Computed values

tetragonal LuCrO4 in I4122, tetragonal was studied in r2SCAN+U, where its mean Lu on-site force constant equals 199 N/m, its mean Cr on-site force constant equals 729 N/m and its mean O on-site force constant equals 235 N/m.
Within DFT (r2SCAN), ZnC2O4 in P21/c is found to have a Raman shift of the strongest line of 1486 cm^-1, an area percentage of the strongest Raman peak of 37, a Raman efficiency (strongest line) of 150 ×10⁻⁹ per cm per sr, a total Raman scattering efficiency of 390 ×10⁻⁹ per cm per sr and an average high-frequency dielectric constant ε∞ of 3.00.
Within DFT (r2SCAN), Ca3Si2As4 in C2/c is found to have a one-dimensional r.m.s. amplitude of vibration of calcium atoms at 298 K of 0.103 Å, a one-dimensional r.m.s. amplitude of vibration of silicon atoms at 298 K of 0.087 Å and a one-dimensional r.m.s. amplitude of vibration of arsenic atoms at 298 K of 0.091 Å.
Within DFT (r2SCAN), orthorhombic ScZr2N3 in Immm, orthorhombic is found to have a plasma energy ħω_p of 6.9 eV, a r.m.s. band velocity at the Fermi level of 0.93 ×10⁶ m/s, a total density of states at EF (spin up + spin down) of 0.25 per eV per atom, a λep of 0.53, a transport EPC parameter of 0.66 and a phonon energy at which the cumulative transport electron-phonon coupling reaches half its total of 34 meV.
Within DFT (r2SCAN), orthorhombic Rh3Te2 in Cmcm, orthorhombic is found to have an average phonon frequency of the Rh atoms of 130 cm^-1 and an average phonon frequency of the Te atoms of 136 cm^-1.
Within HSE06 + spin-orbit coupling, n-type carriers in orthorhombic KCuS in Pnma, orthorhombic is found to have a thermopower at 300 K for a doping level of 1e+18 cm⁻³ of -455 μV/K, a thermopower at 300 K for a doping level of 1e+19 cm⁻³ of -261 μV/K, a thermopower at 300 K for a doping level of 1e+20 cm⁻³ of -96 μV/K and a thermopower at 300 K for a doping level of 1e+21 cm⁻³ of -33 μV/K.
Within HSE06 + spin-orbit coupling, p-type transport in rhombohedral La3Zn2Sb3O14 in R-3m, rhombohedral is found to have a thermopower at 300 K for a doping level of 1e+18 cm⁻³ of 615 μV/K, a thermopower at 300 K for a doping level of 1e+19 cm⁻³ of 417 μV/K, a thermopower at 300 K for a doping level of 1e+20 cm⁻³ of 228 μV/K and a thermopower at 300 K for a doping level of 1e+21 cm⁻³ of 82 μV/K.
Within r2SCAN + spin-orbit coupling, holes in Sr2MgMoO6 in I4/m is found to have a thermopower at 600 K for a doping level of 1e+18 cm⁻³ of 814 μV/K, a thermopower at 600 K for a doping level of 1e+19 cm⁻³ of 615 μV/K, a thermopower at 600 K for a doping level of 1e+20 cm⁻³ of 417 μV/K and a thermopower at 600 K for a doping level of 1e+21 cm⁻³ of 221 μV/K.
rhombohedral K4Y3SbSe8 in R-3m, rhombohedral (evaluated at temperature T = 300 K) was studied in r2SCAN+rVV10, where its frequency at 50% cumulative lattice thermal conductivity equals 55 cm^-1 and its frequency at 90% cumulative lattice thermal conductivity equals 133 cm^-1.
N-type carriers in monoclinic RbBe2P3O10 in C2/c, monoclinic was studied in HSE06 + spin-orbit coupling, where its largest ratio of power factor to scattering time at 300 K equals 3.1 ×10¹⁰ W/(m K² s), its largest ratio of power factor to scattering time at 600 K equals 8.5 ×10¹⁰ W/(m K² s) and its largest ratio of power factor to scattering time at 900 K equals 16 ×10¹⁰ W/(m K² s).
Within DFT (r2SCAN), Dy3GaO6 in Cmc21 (at 300 K) is found to have a third- to second-order force ratio F3/F2 in percent at classical thermal displacements of 16, a percentage contribution of four-phonon processes to the scattering of heat-carrying phonons of 5 and a 100 × κC/(κP + κC) of 6.
Within r2SCAN + spin-orbit coupling, p-type transport in monoclinic CaMg5Se6 in C2/m, monoclinic is found to have a largest ratio of power factor to scattering time at 300 K of 7.7 ×10¹⁰ W/(m K² s), a largest ratio of power factor to scattering time at 600 K of 22 ×10¹⁰ W/(m K² s) and a largest ratio of power factor to scattering time at 900 K of 40 ×10¹⁰ W/(m K² s).
trigonal MoOF in P3m1, trigonal was studied in r2SCAN+U+rVV10 and HSE06, where its wavenumber of the most intense infrared band equals 509 cm^-1, its intensity of the strongest IR band equals 822 km/mol, its summed IR intensity ΣI_IR equals 1519 km/mol and its highest infrared-active longitudinal optical mode frequency equals 648 cm^-1.
Within r2SCAN+rVV10, orthorhombic NaLuCl4 in Pbcn, orthorhombic (evaluated at temperature T = 300 K) is found to have a phonon thermal conductivity (κph) of 0.75 W/m-K, a lattice thermal conductivity without isotope scattering of 0.75 W/m-K, a lattice thermal conductivity κL for 100 nm grains of 0.64 W/m-K, a lattice thermal diffusivity of 0.50 mm²/s, a volumetric heat capacity at constant volume of 1.51 MJ/(m³ K) and a heat-capacity-weighted anharmonic phonon linewidth as a percentage of frequency of 5.6.
Within HSE06 + spin-orbit coupling, holes in HgCdS2 in P3m1 is found to have a thermopower at 900 K for a doping level of 1e+18 cm⁻³ of 700 μV/K, a thermopower at 900 K for a doping level of 1e+19 cm⁻³ of 508 μV/K, a thermopower at 900 K for a doping level of 1e+20 cm⁻³ of 314 μV/K and a thermopower at 900 K for a doping level of 1e+21 cm⁻³ of 143 μV/K.
N-type carriers in ilmenite-type CuVO3 in R-3, rhombohedral was studied in HSE06 + spin-orbit coupling, where its thermopower at 300 K for a doping level of 1e+18 cm⁻³ equals -742 μV/K, its thermopower at 300 K for a doping level of 1e+19 cm⁻³ equals -544 μV/K, its thermopower at 300 K for a doping level of 1e+20 cm⁻³ equals -347 μV/K and its thermopower at 300 K for a doping level of 1e+21 cm⁻³ equals -163 μV/K.
Within HSE06 + spin-orbit coupling, trigonal Mo2SeS3 in P3m1, trigonal is found to have an intrinsic electron or hole concentration at 600 K of 1.1e+15 per cm³ and an intrinsic electron or hole concentration at 900 K of 8.3e+16 per cm³.
Electrons in AgGaGeSe4 in I-4 was studied in r2SCAN + spin-orbit coupling, where its thermopower at 900 K for a doping level of 1e+18 cm⁻³ equals -484 μV/K, its thermopower at 900 K for a doping level of 1e+19 cm⁻³ equals -297 μV/K, its thermopower at 900 K for a doping level of 1e+20 cm⁻³ equals -170 μV/K and its thermopower at 900 K for a doping level of 1e+21 cm⁻³ equals -104 μV/K.
Within r2SCAN and r2SCAN+rVV10, wurtzite MgSe in P63mc (remark: signs depend on the cell's orientation) is found to have an electronic contribution to the Pockels coefficient r33 of -0.29 pm/V, an electronic contribution to the Pockels coefficient r13 of 0.35 pm/V and an electronic contribution to the Pockels coefficient r51 of 0.34 pm/V.
Within r2SCAN and PBEsol+U, CuFeSe2 in P-42m (remark: signs depend on the cell's orientation) is found to have a piezoelectric tensor component e14 of 0.07 C m⁻² and a piezoelectric tensor component e36 of 0.24 C m⁻².
Electrons in Ba2HfTe2S2 in I4/mmm was studied in r2SCAN + spin-orbit coupling (remark: The undoped crystal's own electrons and holes change the coefficient by 10 μV/K or more up to 10¹⁹ per cm³ at 600 K and up to 10¹⁹ at 900 K, and the second set's often at heavier doping and lower temperature too. Those values hang on the gap, and on giving electrons and holes the same relaxation time. r2SCAN usually makes a gap too narrow. HSE06 gives these bands a gap of 0.56 eV), where its thermopower at 600 K for a doping level of 1e+18 cm⁻³ equals -134 μV/K, its thermopower at 600 K for a doping level of 1e+19 cm⁻³ equals -267 μV/K and its thermopower at 600 K for a doping level of 1e+20 cm⁻³ equals -116 μV/K.
Within DFT (r2SCAN), orthorhombic BaIn2O4 in Pnma, orthorhombic is found to have a one-dimensional r.m.s. amplitude of vibration of barium atoms at 0 K of 0.034 Å, a one-dimensional r.m.s. amplitude of vibration of indium atoms at 0 K of 0.033 Å and a one-dimensional r.m.s. amplitude of vibration of oxygen atoms at 0 K of 0.056 Å.
Within r2SCAN+rVV10, orthorhombic Cs2Mn3Te4 in Ibam, orthorhombic (evaluated at temperature T = 300 K) is found to have a third- to second-order force ratio F3/F2 in percent at classical thermal displacements of 25, a percentage contribution of four-phonon processes to the scattering of heat-carrying phonons of 14 and a 100 × κC/(κP + κC) of 10.
Within DFT (r2SCAN), orthorhombic LaNiSn2 in Cmcm, orthorhombic is found to have an orientation-averaged linear expansion coefficient α(300 K) of 11.9 ×10⁻⁶ K⁻¹, a linear thermal expansivity α averaged over the range 300–1000 K of 12.4 ×10⁻⁶ K⁻¹, a fully quasi-harmonic thermal expansion coefficient at 300 K of 12.8 ×10⁻⁶ K⁻¹, an electronic thermal expansion coefficient αel of 0.1 ×10⁻⁶ K⁻¹, a thermodynamic Gruneisen parameter (300 K) of 1.68 and an isochoric temperature derivative of pressure at 300 K of 2.9 MPa/K.